Cd2 P4 Si1 Sn1 (space group I-4); r²SCAN; lattice thermal conductivity along a at 300 K by the Boltzmann equation in r2SCAN 12.32 W/(m K); lattice thermal conductivity along b at 300 K by the Boltzmann equation in r2SCAN 12.32 W/(m K); lattice thermal conductivity along c at 300 K by the Boltzmann equation in r2SCAN 10.94 W/(m K); free path beyond which half of the heat is carried at 300 K by the Boltzmann equation in r2SCAN 385.9 nm; mean lattice thermal conductivity with one isotope of each element at 300 K by the Boltzmann equation in r2SCAN 12.20 W/(m K); share of the heat-carrying phonons' scattering that is by four-phonon collisions at 300 K by the Boltzmann equation in r2SCAN 13.0 %
Cr4 Se8 Si1 (space group F-43m); r²SCAN (remark: without scattering by spins); lattice thermal conductivity along a at 300 K by the Boltzmann equation in r2SCAN 7.69 W/(m K); lattice thermal conductivity along b at 300 K by the Boltzmann equation in r2SCAN 7.69 W/(m K); lattice thermal conductivity along c at 300 K by the Boltzmann equation in r2SCAN 7.69 W/(m K); mean lattice thermal conductivity with one isotope of each element at 300 K by the Boltzmann equation in r2SCAN 7.83 W/(m K); lattice thermal conductivity in its best direction at 300 K by the Boltzmann equation in r2SCAN 7.69 W/(m K)
Ba1 Ca1 Sn1 (space group Pnma); r²SCAN; lattice thermal conductivity along a at 300 K by the Boltzmann equation in r2SCAN 1.50 W/(m K); lattice thermal conductivity along b at 300 K by the Boltzmann equation in r2SCAN 1.78 W/(m K); lattice thermal conductivity along c at 300 K by the Boltzmann equation in r2SCAN 1.50 W/(m K); free path beyond which half of the heat is carried at 300 K by the Boltzmann equation in r2SCAN 26.4 nm; mean lattice thermal conductivity with one isotope of each element at 300 K by the Boltzmann equation in r2SCAN 1.62 W/(m K); share of the heat-carrying phonons' scattering that is by four-phonon collisions at 300 K by the Boltzmann equation in r2SCAN 10.6 %
Al2 Si1 Te1 (space group I-42d); r²SCAN; lattice thermal conductivity along a at 300 K by the Boltzmann equation in r2SCAN 16.08 W/(m K); lattice thermal conductivity along b at 300 K by the Boltzmann equation in r2SCAN 16.08 W/(m K); lattice thermal conductivity along c at 300 K by the Boltzmann equation in r2SCAN 14.72 W/(m K); free path beyond which half of the heat is carried at 300 K by the Boltzmann equation in r2SCAN 182.1 nm; mean lattice thermal conductivity with one isotope of each element at 300 K by the Boltzmann equation in r2SCAN 16.43 W/(m K); share of the heat-carrying phonons' scattering that is by four-phonon collisions at 300 K by the Boltzmann equation in r2SCAN 7.7 %